Computed values

1. BaSr3Pd intermetallic [I4mm]: DFT (LDA) (remark: doubtful: it includes the strain energy of another functional's geometry) formation enthalpy -0.24 eV/atom
2. Ca2Si3 (calcium silicide) [C2/m]: r²SCAN+rVV10 (remark: doubtful) density of electronic states g(E) within roughly 0.2 eV on either side of the Fermi level 0.355 states/eV per atom
3. K3InI4 (potassium indium iodide) [I4/mmm], +3% uniaxial strain along [100]: DFT-PBEsol average volume per atom 43.1 Å³/atom
4. I3F [Cmc21]: rVV10 formation enthalpy -0.81 eV/atom
5. ScZrSi2Bi2 [P4mm]: DFT (LDA) density of electronic states g(E) within roughly 0.2 eV on either side of the Fermi level 0.462 states/eV per atom
6. GaAlTeS2 [Cmc21]: DFT (LDA) (remark: doubtful: the cell and its end members may not have kept one structure) ΔH_mix relative to GaAlS3 (Cmc21) and GaAlTe3 (Cmc21) 62.35 meV atom⁻¹
7. Cu2CrAlO4 (copper chromium aluminum oxide) [C2/m]: DFT-PBEsol polycrystalline transverse sound velocity 3.527 km s⁻¹, elastic Debye temperature θ_D 543.1 K
8. CoFeB2 (cobalt iron boride) [Amm2]: DFT-HSE06 (remark: doubtful) bulk elastic modulus 240 GPa
9. MgSc3FeCo [I4/mmm]: DFT-r2SCAN (remark: doubtful: two programs disagree under PBEsol) density of electronic states g(E) within roughly 0.4 eV on either side of the Fermi level 0.461 states/eV per atom
10. Cd7STe6 [R-3m]: PET-OMAD-S (machine-learned potential) elastic constant C44 30.81 GPa, ν (Hill average) 0.327, longitudinal sound velocity v_l (polycrystalline) 3.399 km s⁻¹, polycrystalline transverse sound velocity 1.725 km s⁻¹, elastic Debye temperature θ_D 194.6 K
11. β-gallium(III) selenide [Cc], +4.5% biaxial strain in the (010) plane: DFT-r2SCAN E_strain 25.30 meV atom⁻¹, direction-averaged in-plane stress σ_ip (positive for tension) 3.312 GPa
12. Sr2Ag intermetallic [Pnnm]: HISS (remark: without LO-TO splitting) highest-frequency Γ mode without LO–TO splitting 119 cm^-1
13. AgLaYAl intermetallic [F-43m]: AM05 formation enthalpy -0.28 eV/atom
14. CdHg2STe2 [P3m1]: rMGGAC hole effective mass m_h* harmonically averaged over directions 0.181 m0
15. MgCa2F6 [P-31m]: DFT (LDA) conduction-band effective mass 0.55 m0
16. tetragonal molybdenum digermanide: MACE-MPA-0 (machine-learned potential) formation enthalpy -0.15 eV/atom